Calculated properties

Q: What does HISS give for ZnIn₃AsS₄ in P1, triclinic?
A: The bulk modulus is 34 GPa.

Task: estimate the PBEsol result for Sc₃Pd₂Zn in P4/mmm, tetragonal.
Answer: bulk modulus 107 GPa

Q: What does PET-OMat-S (machine-learned potential) give for MoRu₂Co in P4/mmm, tetragonal?
A: The bulk modulus is 262 GPa.

Q: What does r2SCAN give for CaMgTi2O6 in R3?
A: The bulk modulus is 160 GPa.

Task: estimate the SevenNet-0 (machine-learned potential) result for Cs2HgSe in Fm-3m.
Answer: bulk modulus 15 GPa

Q: What does PBEsol give for WV₂B₆ in P6/mmm, hexagonal?
A: The bulk modulus is 316 GPa.

Task: estimate the PBEsol result for BeCu₂Br₄ in I4̄2m, tetragonal.
Answer: bulk modulus 30 GPa

Q: What does PET-OMat-S (machine-learned potential) give for ScZrCu₆ in P4/mmm, tetragonal?
A: The bulk modulus is 136 GPa.

Q: What does MACE-MPA-0 (machine-learned potential) give for Ca2LaBiO6 in C2/m?
A: The bulk modulus is 110 GPa.

Q: What does PET-MAD-S 1.6 (machine-learned potential) give for Ge₄TeSeS₄ in P1, triclinic (remark: doubtful: it relaxed to a cell whose proportions differ from the given one's by over 8%)?
A: The bulk modulus is 9 GPa.

Task: estimate the PBEsol result for CuInAl₄O₈ in F4̄3m, cubic.
Answer: bulk modulus 189 GPa

Task: estimate the PBEsol result for Lu2TiO5 in C2/c.
Answer: bulk modulus 162 GPa

Q: What does HISS+SOC give for HfTaIn₄ in P4/mmm, tetragonal?
A: The bulk modulus is 97 GPa.

Task: estimate the HSE06+D3(BJ) result for TiWS₃Se in P3m1, trigonal.
Answer: bulk modulus 66 GPa

Task: estimate the vdW-DF-cx result for CaAlF₆ in Fm3̄m, cubic.
Answer: bulk modulus 55 GPa

Task: estimate the MACE-MPA-0 (machine-learned potential) result for Al3BN2As2 in P3m1.
Answer: bulk modulus 113 GPa

Q: What does PBEsol give for Ba₂ScO₃Cl in P4/nmm, tetragonal?
A: The bulk modulus is 73 GPa.

Task: estimate the r2SCAN result for RbYIn₂I₆ in R3, rhombohedral.
Answer: bulk modulus 11 GPa

Q: What does MACE-MPA-0 (machine-learned potential) give for Zr₄MoPd in P4/mmm, tetragonal?
A: The bulk modulus is 127 GPa.

Q: What does PBEsol give for In₄GaSb₃Te₃ in Pmm2, orthorhombic?
A: The bulk modulus is 30 GPa.

Q: What does MACE-MPA-0 (machine-learned potential) give for Cs₂Na₂OIBr in I4mm, tetragonal?
A: The bulk modulus is 15 GPa.

Q: What does PET-OMat-S (machine-learned potential) give for NaLi2SbBr6 in R-3?
A: The bulk modulus is 13 GPa.

Q: What does PET-OMat-S (machine-learned potential) give for Sc₃N₂ in P3̄m1, trigonal?
A: The bulk modulus is 119 GPa.

Task: estimate the PBEsol result for Sr₂Zn₃NiSi₄N₂ in C222, orthorhombic.
Answer: bulk modulus 99 GPa

Task: estimate the PET-MAD-S 1.6 (machine-learned potential) result for RbCdTlCl₆ in P312, trigonal.
Answer: bulk modulus 15 GPa

Task: estimate the PET-OMat-S (machine-learned potential) result for NbNi6Cd in P4/mmm.
Answer: bulk modulus 174 GPa

Task: estimate the HSE12s result for TaNbSi₂C₄ in P3m1, trigonal.
Answer: bulk modulus 218 GPa

Q: What does PBEsol give for NaAlS₂ in P3̄m1, trigonal?
A: The bulk modulus is 63 GPa.

Q: What does HSE06 give for MoPt₂Al in P4/mmm, tetragonal?
A: The bulk modulus is 256 GPa.

Q: What does HSE06 give for TaPd₂In in P4/mmm, tetragonal?
A: The bulk modulus is 166 GPa.

Q: What does HSE06 give for TlMgGaCl₆ in P312, trigonal?
A: The bulk modulus is 20 GPa.

Q: What does rVV10 give for Sc₃BrCl₂I₆ in Cm, monoclinic?
A: The bulk modulus is 10 GPa.